{"compound": "zinc-blende GaAs", "space_group": "F-43m", "system": "Ir on Ga's site, charge 0, spin 1, about Cs symmetry", "method": "r2SCAN on HSE06 geometries", "remark": "the ground state is unsure", "sum of As atomic spin populations [electrons]": 0.75, "sum of Ga atomic spin populations [electrons]": 0.37, "sum of Ir atomic spin populations [electrons]": 0.89}